DFT results

[DFT-r2SCAN] Zr₂IrGe in #11: mean Bader basin volume (Zr) = 14.3 Å³, mean Bader basin volume (Ir) = 26.1 Å³, mean Bader basin volume (Ge) = 22.1 Å³
[r2SCAN+U] U2Cm3O10 in Cm: hole mass (along b) = 1.9 m_e, hole mass (at 8° from the normal to the ab plane) = 2.4 m_e, hole mass (at 8° from a) = 6.3 m_e
[DFT-r2SCAN] Eu₂Tc₂O₇ pyrochlore: nearest neighbours (Tc–O) = 2.00 Å, nearest neighbours (Eu–O) = 2.24 Å
[DFT-r2SCAN] CoNi₆Cu₂ in #187: interband ε2 (3 eV) = 11, interband ε2 (5 eV) = 4.9